evGW0@r2SCAN predicts that Ba3In4O9 (R-3) has a computed E_gap of 3.12 eV.